Computed values

A sheet of VOF2 in Imm2 (2 layers) was studied in rev-vdW-DF2, where its calculated energy band gap equals 0.56 eV. Within r²SCAN, the SrCuGe(11-20) surface in #194 (6.2 Å film) is found to have a calculated energy band gap of 0.00 eV.